{"compound": "monolayer of MoS2 to which 5.7 F per nm² have been added", "system": "recoil ejection of MoF6S2 from the surface, single trajectory, recoil energy 0.5506 eV, whole MoF6S2 group kicked along the outward surface normal, 1 Mo–S bond to the surface, group's Mo atom 2.59 Å below the topmost atom, 1.40 nm² cell, 0 K", "method": "r2SCAN molecular dynamics", "MoF6S2 height at 86.5 fs relative to its initial position [Å]": 0.510, "MoF6S2 height at 191.11 fs relative to its initial position [Å]": 1.00, "MoF6S2 height at 338.22 fs relative to its initial position [Å]": 1.51}